* HfO4W (P4/mmm), (101) surface plane, t_film = 8.6 Å: GGA-PBEsol surface energy γ 1.1 J m⁻²
* ordered Cd0.6Zn0.4S (Cm), (010) surface plane, t_film = 7.9 Å: GGA-PBEsol surface energy γ 0.4 J m⁻²
* CoNbO4 (C2/m), (100) surface plane, t_film = 5.8 Å: PET-MAD-S 1.6 (machine-learned potential) surface energy γ 1.0 J m⁻²
* Pt3Ni4 (C2/m), (100) surface, 10.7 Å film: MEAM (force field) surface energy γ 2.0 J m⁻²
* rocksalt InN (Fm-3m), (001) surface plane, t_film = 11.8 Å: PET-OMAD-S (machine-learned potential) surface energy γ 0.8 J m⁻²
* ilmenite-type MgO3Sn (R-3), (11-20) surface plane, t_film = 7.9 Å: MACE-MPA-0+D3(BJ) (machine-learned potential) surface energy γ 1.8 J m⁻²
* CdPt2Sr2 (Immm), (100) surface plane, t_film = 6.8 Å: LDA (remark: doubtful: it includes the strain energy of another functional's geometry) surface energy γ 1.0 J m⁻²
* zincblende AlAs (F-43m), (110) surface plane, t_film = 4.0 Å: GGA-PBEsol surface energy γ 0.7 J m⁻²
* CNTi2 (R-3m), (11-20) surface plane, t_film = 9.1 Å: WC (remark: doubtful: it includes the strain energy of another functional's geometry) surface energy γ 3.6 J m⁻²
* orthorhombic B2Os, (100) surface plane, t_film = 4.3 Å: GGA-PBE (remark: doubtful: it includes the strain energy of another functional's geometry) surface energy γ 2.7 J m⁻²
* SrZnO2 (Pnma), (001) surface, 5.6 Å film: vdW-DF-C09 (remark: doubtful: it includes the strain energy of another functional's geometry) surface energy γ 1.3 J m⁻²
* WGeSi (I4mm), (100) surface, 9.8 Å film: PET-OMAD-S (machine-learned potential) surface energy γ 2.4 J m⁻²